Computed values

Au3Mo2Ni3 (Pmmn); MACE-MPA-0 (machine-learned potential); E_form 0.2 eV atom⁻¹
Ga6AlN2As5 (Cm); DFT (r2SCAN); E_form -0.4 eV atom⁻¹
BaHfPb2O6 (P4mm); WC (remark: doubtful: it includes the strain energy of another functional's geometry); E_form -2.1 eV atom⁻¹
GeMg2SiSr2 (Pmc21); DFT-PBEsol (remark: doubtful); 589 nm refractive index 4.021
NiRu7 (P-6m2), -1.5% biaxial strain in the (10-10) plane; DFT (r2SCAN); R(589 nm) 69.55 %; 589 nm refractive index 4.912; imaginary part of the refractive index at 589 nm 5.438; 193 nm refractive index 0.789; imaginary part of the refractive index at 193 nm 2.706
GaHf2O6Rb (P4/mmm); DFT (r2SCAN); cell volume per atom 14 A^3/atom
F2OP2Sr2Ti2 (I4/mmm); SevenNet-l3i5 (machine-learned potential); incompressibility 76 GPa
HfSi2TiW2 (Amm2); hybrid DFT (HSE06); computed band gap 0.0 eV
BiBr6CaCs (P-31c); DFT-PBEsol; cell volume per atom 42 A^3/atom
tetragonal bismuth ferrite; rev-vdW-DF2; maximum local spin moment 3.658 μ_B; median optical transition energy 3.752 eV [observed: BiFeO3 (perovskite, R3c): ordered moment 3.7 μB (for Fe, neutron diffraction)]
Lu2O5Sr2 (P4/mmm); DFT-PBEsol (remark: doubtful); mh* (harmonic average over directions) 1.529 m₀
Ga2Na2SeTe3 (Fmm2), -2.4% biaxial strain in the (010) plane; DFT (LDA) (remark: doubtful: the gap is so narrow that the bands may be inverted); mh* (harmonic average over directions) 0.454 m₀
Ge3SnTe4 (Pmmm); mBEEF; R(589 nm) 76.35 %; 589 nm refractive index 3.151; imaginary part of the refractive index at 589 nm 6.006; 193 nm refractive index 1.812; imaginary part of the refractive index at 193 nm 1.543
VTi2Si2C5 (P3m1), -1.5% biaxial strain in the (11-20) plane; DFT (r2SCAN); DOS within ~0.2 eV of EF 0.374 states/eV per atom; DOS spin polarization near EF 52.07 %; maximum local spin moment 0.429 μ_B
C6HF2N3O6 (C2), at 1.5 GPa; r2SCAN+D3(BJ); cell volume per atom 11 A^3/atom
Hf2SSeTe2 (Pmm2), at 2 GPa; DFT (r2SCAN); cell volume per atom 28 A^3/atom
KN2Nb (Fd-3m); PET-MAD-S 1.6+D3(BJ) (machine-learned potential); E_form -0.9 eV atom⁻¹
Ge3Ti4V (I4/mcm), -2.4% uniaxial strain along [110]; DFT (r2SCAN); DOS within ~0.4 eV of EF 0.767 states/eV per atom; strain-induced change in total energy 8.774 meV/atom; uniaxial stress σ (positive in tension) -7.519 GPa
Sc2SeTe2 (R-3m); DFT (LDA); DOS within ~0.2 eV of EF 0.172 states/eV per atom; Hill shear modulus 25.16 GPa; Hill-averaged Young's modulus 61.19 GPa; C11 88.92 GPa; C12 18.46 GPa; C13 15.70 GPa
Zr2Nb2Ta4SiGe3 (I4mm); DFT (r2SCAN); DOS within ~0.4 eV of EF 0.405 states/eV per atom
GeS4Sc2 (Cccm); PET-OMAD-S (machine-learned potential); incompressibility 71 GPa
O9Si4Sn (C2), at 6 GPa; DFT-PBEsol; cell volume per atom 11 A^3/atom
Fe4GaIn3Mn8 (Pm-3m); r2SCAN-L; computed band gap 0.0 eV
CO2 (carbon dioxide) (Pbcn), at 4.5 GPa; r2SCAN+D3(BJ); lowest zone-center optical phonon frequency (negative if imaginary) -43.30 cm⁻¹